DFT results

1. TlAgO2 (R-3m): r²SCAN calculated density 8.78 g/cm^3, energy relative to the most stable decomposition products -8 meV/atom, atomisation energy per atom 3.21 eV per atom